We ran r²SCAN+D3(BJ) on LaIn3 [Pm-3m] (remark: doubtful) and found that its mean Fermi speed is 6.089 10⁵ m/s. We ran EAM (force field) on PdFe [R-3m] and found that its Voigt–Reuss–Hill shear modulus is 52.84 GPa, its E_Hill is 143.8 GPa, its C11 is 269.6 GPa, its C12 is 135.7 GPa, its C13 is 113.7 GPa and its C33 is 282.4 GPa. We ran r2SCAN meta-GGA on TiNbRu2 [P4/mmm] and found that its calculated band gap is 0.00 eV. We ran DFT (PBEsol) on ilmenite-type CaSnO3 (+1% uniaxial strain along [0001]) and found that its lowest optical phonon frequency at Γ (imaginary shown as negative) is 150.5 cm-1, its ε∞ (isotropic average) is 3.875, its static refractive index n(0) averaged over directions is 1.969 and its ne − no is -0.088.